compound & system & method & remark & shortest bond from adsorbate H to surface Ta [Å] & largest change in C-H bond length on adsorption [Å] \\
\hline
CH4 adsorbed on clean cubic TaN(100) (distorted) & molecularly adsorbed at 0.65 per nm² & r2SCAN+rVV10 & the thin slab distorts; the surface is metastable, as it has a lower form & 2.58 & 0.007 \\